Computed values

1. YSc2In3N6 (space group P4mm), P4mm order with 0% unlike pairs: LDA (remark: doubtful: it includes the strain energy of another functional's geometry) E_rel (reference: P4mm ordering, 40% unlike pairs) -9.638 meV atom⁻¹
2. AlIn₂O₆Sc (space group No. 146), -1.2% biaxial strain in the (0001) plane: vdW-DF2 theoretical bandgap 3.1 eV
3. Sb2Te3, sheet, +0.5% biaxial strain in its plane: PBE+D3(BJ) energy relative to the unstrained structure 0.241 meV atom⁻¹, mean in-plane stress (σ_xx + σ_yy)/2 (negative in compression) 0.396 N/m
4. zinc-blende GaP (space group No. 216): r2SCAN+D4 B_0 90 GPa [measured: bulk modulus 89 GPa (cubic)]
5. Pt₃Se₈V (space group No. 10): r²SCAN (remark: doubtful: it includes the strain energy of another functional's geometry) formation energy per atom -0.5 eV/atom
6. CdZn2O3 (space group Cm), -1% uniaxial strain along [010]: HSE06@PBE theoretical E_g (direct) 1.726 eV
7. MoSi₄Zr (space group No. 3): PBE theoretical bandgap 0.0 eV
8. Li₂NiO₇P₂ (space group No. 74): PBE+U average electron effective mass 4.83 m_0
9. AgInNi (space group No. 156): r²SCAN theoretical bandgap 0.0 eV
10. cubic SnTe: LDA (remark: doubtful: it includes the strain energy of another functional's geometry) energy relative to the Cmcm phase -43.76 meV atom⁻¹
11. AgH₂NaO₂ (space group No. 18), +3% uniaxial strain along [100], other dimensions held: PBEsol mean nearest-neighbor separation 1.390 Å, shortest Na nearest-neighbour distance 2.302 Å, longest Na bond length in the first coordination shell 2.331 Å
12. Cd2ZnTe3 (space group Cmc21), -1% biaxial strain in the (010) plane: SevenNet-0 (machine-learned potential) volume per atom 34 Å^3/atom